DFT results

HSE06 run on As4Cu4GeSi3Zr4 (I-42m, No. 121) (remark: doubtful: it includes the strain energy of another functional's geometry) finished: mixing energy relative to ZrCuGeAs and ZrCuSiAs in the P4/nmm structure = 0.946 meV/atom